DFT results

| Formula | Symmetry | System | Functional | Mean distance to the nearest neighbour [Å] | Distance between the film's outermost nuclei [Å] | Shortest distance between two atoms [Å] |
|---|---|---|---|---|---|---|
| Ta3MoSi2 | Fmm2 | (110) surface, 4.3 Å film | DFT-r2SCAN | 2.513 | 2.773 | 2.424 |
| PbSnS2 | C2/m | (010) surface, 8.2 Å film | DFT-r2SCAN | 2.644 | 6.508 | 2.581 |